The etch step *Co + *I → CoI(g) (the Co is an adatom, and takes I from the terrace) on Co(0001) with 1.2 I/nm² on the terrace (0.84 nm² cell) was studied in r2SCAN+rVV10 (remark: the open-shell product is less sure), where its ΔZPE for the step to the separated products equals -0.03 eV. The etch step (*O)SiF3 + HBr(g) → *OH + SiBrF3(g) (HBr breaking the last Si-O back bond; once the site has reacted with 2 HF) on (101)-oriented α-cristobalite SiO2 with 4.9 single surface silanol groups per square nanometer (1.63 nm² cell) was studied in r2SCAN+rVV10, where its vibrational zero-point energy of the separated products relative to that of the separated reactants equals 0.12 eV.